{"compound": "a free-standing (001) film of 6 cation layers cut from tetragonal (P42/nmc) HfO2", "system": "indexed on a 3.6 × 3.6 × 5.2 Å cell, with 1 × (O replaced by 2 F) on each face per 25 Å² cell", "method": "r2SCAN+rVV10", "remark": "not checked against measurements; the film left that phase as it relaxed, and what it became depends on the search", "average bond length d_avg in cation layer 1 from the surface (mean of both sides of the slab) [Å]": 2.081, "average bond length d_avg in cation layer 2 from the surface (mean of both sides of the slab) [Å]": 2.128, "average bond length d_avg in cation layer 3 from the surface (mean of both sides of the slab) [Å]": 2.131}
{"compound": "unsupported 6-cation-layer (100) slab cleaved from ferroelectric o-Hf₀.₅Zr₀.₅O₂ (Pca21)", "system": "polar axis along c, alternating Hf and Zr planes, 3 H₂O adsorbed per 26 Å² surface cell on each side", "method": "r2SCAN+rVV10", "remark": "not checked against measurements", "average bond length d_avg in cation layer 1 counted from the face on the positive side of the polarization [Å]": 2.128, "average bond length d_avg in cation layer 2 counted from the face on the positive side of the polarization [Å]": 2.138, "average bond length d_avg in cation layer 3 counted from the face on the positive side of the polarization [Å]": 2.139, "average bond length d_avg in cation layer 4 counted from the face on the positive side of the polarization [Å]": 2.139, "average bond length d_avg in cation layer 5 counted from the face on the positive side of the polarization [Å]": 2.140, "average bond length d_avg in cation layer 6 counted from the face on the positive side of the polarization [Å]": 2.139}